crystal & symmetry & case & theory & remark & result \\
\hline
BeAl & P-6m2 & at 2 GPa & revPBE & - & electronic density of states near the Fermi level (within about 0.2 eV) 0.367 states/eV per atom; average v$_F$ 12.13 10⁵ m/s \\
C15 CaPt$_2$ & Fd-3m & - & SCAN & - & electronic density of states near the Fermi level (within about 0.2 eV) 0.672 states/eV per atom \\
N$_5$TiZr$_4$ & R-3m & - & DFT-PBE & - & electronic density of states near the Fermi level (within about 0.2 eV) 0.349 states/eV per atom \\
CuGeSb2S5 & P3m1 & - & DFT-r2SCAN & - & electronic density of states near the Fermi level (within about 0.2 eV) 0.460 states/eV per atom \\
Co2NiCu & Cm & - & DFT-PBEsol & - & electronic density of states near the Fermi level (within about 0.2 eV) 1.077 states/eV per atom; average v$_F$ 2.567 10⁵ m/s; spin polarisation of the electronic states near the Fermi level -69.18 %; maximum local spin moment 1.655 μ_B \\
CN$_3$Ta$_4$ & Cmmm & - & DFT (LDA) & - & electronic density of states near the Fermi level (within about 0.2 eV) 0.334 states/eV per atom \\
α-SnO & P4/nmm & -3.6% biaxial strain in the (001) plane & DFT-PBEsol & - & electronic density of states near the Fermi level (within about 0.2 eV) 0.081 states/eV per atom \\
Pb$_3$Si$_5$ & P3m1 & - & DFT-PBEsol & - & electronic density of states near the Fermi level (within about 0.2 eV) 0.268 states/eV per atom \\
SrAu2ZrSe4 & Imm2 & - & MS2 & - & electronic density of states near the Fermi level (within about 0.2 eV) 0.138 states/eV per atom \\
Pd$_3$Sn & Pmmn & (100)-plane biaxial strain: -0.8% & DFT-PBEsol & - & electronic density of states near the Fermi level (within about 0.2 eV) 0.374 states/eV per atom; strain energy per atom 1.847 meV per atom; mean biaxial stress (tension positive) -2.374 GPa \\
Y6PbSn & P4/mmm & - & DFT-r2SCAN & - & electronic density of states near the Fermi level (within about 0.2 eV) 1.549 states/eV per atom \\
SbBN2 & P-6m2 & - & r2SCAN+rVV10 & - & electronic density of states near the Fermi level (within about 0.2 eV) 0.435 states/eV per atom; average v$_F$ 4.312 10⁵ m/s \\
TiZrS3O & Amm2 & on the lattice of HfZrS3O & DFT-PBE & doubtful & electronic density of states near the Fermi level (within about 0.2 eV) 0.072 states/eV per atom \\
HfSi$_6$Ta$_2$ & C222 & (010)-plane biaxial strain: +2.4% & DFT-PBE & - & electronic density of states near the Fermi level (within about 0.2 eV) 0.231 states/eV per atom; strain energy per atom 22.24 meV per atom; mean biaxial stress (tension positive) 9.401 GPa \\
CN$_2$Nb$_2$Ta & P-6m2 & (0001)-plane biaxial strain: +4.5% & PW91 & - & electronic density of states near the Fermi level (within about 0.2 eV) 0.443 states/eV per atom \\
MoNbS$_2$Se$_2$ & P-6m2 & - & DFT (LDA) & - & electronic density of states near the Fermi level (within about 0.2 eV) 0.487 states/eV per atom \\